## Cd$_6$Te$_5$Se in Cm, monoclinic, under biaxial strain of +2.25% in the (010) plane, other dimensions fixed
DFT-PBEsol results
remark: without LO-TO splitting
highest Γ-point phonon frequency: 160 cm⁻¹

## CsK2I3 in P-3m1
WC results
calculated smallest direct gap: 3.863 eV

## Y2SeO5 in Aem2
r²SCAN+rVV10 results
atomic volume: 14.2 Å^3/atom

## MgZn2S3 in P3m1
HSE06@PBE results
calculated smallest direct gap: 3.533 eV